* BP on WSSe (S-W-Se from the bottom) in AbA Ac stacking, bottom-up stacking notation, uppercase anions, strained into a commensurate 1×1 cell: HSE06-D3(BJ) on r2SCAN+rVV10 geometries (remark: not checked against measurements; sensitive to the layer spacing, which this method didn't relax) energy relative to AbA Ba stacking 44.22 meV per unit cell